Simulation summary

Compound & System & Method & Remark & Et − Ev (+1/0), Si [eV] \\
\hline
an O vacancy with added 2 F near the interface of Si4O5N2 on Si(001) & 0.6 Å into the Si from interface 2 & TASK & one site in one model; one charge is only metastable; the same calculation in HSE06 missed its lab check & -0.85 \\